DFT results

When I4/mcm TiSb2(110) on C2/c SrSiO3(10-1) is calculated with r2SCAN+rVV10 with HSE06 band edges (remark: this method failed a lab check: a barrier's change between two metals on one substrate), the φBn is 1.90 eV and the φBp is 4.56 eV.
When Ti5Ge3 on ZnS(001) is calculated with r2SCAN with HSE06 band edges (remark: this method failed a lab check: a barrier's change between two contacts on one III–V crystal; this method failed a lab check: a barrier's change between two nitrides or other such compounds on Si or Ge), the φBn is 1.52 eV and the φBp is 1.83 eV.
We ran r2SCAN+rVV10 with HSE06 band edges on a C15 YNi2(100) contact to orthorhombic AlGaN2(010) [wurtzite (10-10)] (remark: this method failed a lab check: a barrier's change between two metals on one substrate) and found that its φBn is 1.80 eV and its φBp is 2.59 eV.
We ran r2SCAN+rVV10 with HSE06 band edges on Pt(001) on YF3(001) (β-YF3 structure) and found that its φBn is 5.30 eV.